First-principles data

r2SCAN meta-GGA predicts that the (211) surface of pyrochlore Y2Ge2O7 [Fd-3m] has an ionization energy of 6.03 eV.

r2SCAN meta-GGA gives the (010) surface of Cu2CdGeTe2S2 [Pmn21] an ionization energy of 5.08 eV.

r²SCAN+rVV10 gives the (110) surface of In2AsP [I-42d] an ionization energy of 5.27 eV.

r2SCAN meta-GGA predicts that the (101) face of PbGaO(BO<sub>3</sub>) [Pnma, #62] has an ionization energy of 5.37 eV.

r2SCAN meta-GGA gives the (01-12) face of La<sub>2</sub>Hg<sub>3</sub>O<sub>6</sub> [R-3c, #167] an ionization energy of 5.96 eV.

r2SCAN meta-GGA predicts that the (011) face of Al<sub>2</sub>HfO<sub>5</sub> [Cmcm, #63] has an ionization energy of 6.77 eV.

r2SCAN meta-GGA gives the (0001) face of ThCu<sub>2</sub>P<sub>2</sub> [P-3m1, #164] an ionization energy of 4.52 eV.

r2SCAN meta-GGA gives the (110) face of CaSnSe<sub>2</sub> [P4/mmm, #123] an ionization energy of 3.62 eV.

r²SCAN+rVV10 predicts that the (110) face of ZrSn<sub>2</sub>Se<sub>4</sub> [Pbam, #55] has an ionization energy of 4.78 eV.

r²SCAN+rVV10 gives the (001) surface of Te2O3F2 [P-1] an ionization energy of 7.53 eV.

r2SCAN meta-GGA gives the (11-1) face of Zn<sub>4</sub>O(AsO<sub>4</sub>)<sub>2</sub> [P2<sub>1</sub>/c, #14] an ionization energy of 7.60 eV.

r²SCAN+U+rVV10 predicts that the (100) surface of MnRh2O4 [Fd-3m] has an ionization energy of 4.21 eV.

r2SCAN meta-GGA gives the (110) surface of Ca3SbN [Pm-3m] an ionization energy of 1.95 eV.

r2SCAN meta-GGA gives the (40-3) face of Ba<sub>6</sub>Sb<sub>3</sub>O<sub>2</sub> [C2/m, #12] an ionization energy of 2.09 eV.

r2SCAN meta-GGA gives the (0001) face of RbTaO<sub>3</sub> [R-3, #148] an ionization energy of 3.90 eV.

r²SCAN+rVV10 predicts that the (0001) face of Mg<sub>2</sub>Ga<sub>2</sub>Te<sub>2</sub>S<sub>3</sub> [P-3m1, #164] has an ionization energy of 5.28 eV.